First-principles data

Crystal; Symmetry; Case; Functional; Surface energy γ [J/m²]
MoNiB2; Pnma; (001) slab, no spin; r2SCAN meta-GGA; 2.53